DFT results

| compound | case | method | remark | result |
|---|---|---|---|---|
| substitutional Al on an Ga site near the amorphous Al$_2$O$_3$/amorphous InGaZnO$_4$ interface | 5-coordinated site (all O) in amorphous InGaZnO$_4$, 0.3 Å away from interface 2 | HISS | one site in one model; involves a charge at which the stack's own anions bond to each other; not converged with the cell's size; the same calculation in HSE06 missed its lab check | U_eff = E(q+1) + E(q−1) − 2E(q) at q = +1 -0.54 eV |
| interstitial O near the interface of SiO2 on the polar faces of 4H-SiC | 3.1 Å into the amorphous SiO2 from interface 1, the Si face, (0001), of 4H-SiC against SiO2, bonded to 1 O + 1 Si at charge 0, bonded to 2 Si at charge -2 | HISS | one site in one model; the same calculation in HSE06 missed its lab check | U_eff = E(q+1) + E(q−1) − 2E(q) at q = -1 -0.82 eV |
| near-interface O vacancy in SiO$_2$/Si(110) | 2-coordinated site (all Si) in amorphous SiO$_2$, 2.4 Å away from interface 1 | HSE06 | one site in one model; not converged with the cell's size; this method missed its lab check | U_eff = E(q+1) + E(q−1) − 2E(q) at q = +1 -2.72 eV |
| interstitial O atom in the vicinity of the a-HfO$_2$/a-InGa$_3$Zn$_2$O$_8$ interface | distance to interface 1 = 3.1 Å, in a-HfO$_2$, local coordination 1 Hf + 2 O at q = +2, 4 Hf at q = -2 | HISS | one site in one model; includes a wider rearrangement of the stack; the defect moves or rebonds away from this site; not converged with the cell's size; its depth differs with its charge; the same calculation in HSE06 missed its lab check | U_eff = E(q+1) + E(q−1) − 2E(q) at q = 0 0.49 eV; U_eff = E(q+1) + E(q−1) − 2E(q) at q = -1 -0.30 eV |